compound	symmetry	theory	formation energy from the elements [eV atom⁻¹]
Al4Sb3Bi	P-4m2	SevenNet-0+D3(BJ) (machine-learned potential)	-0.03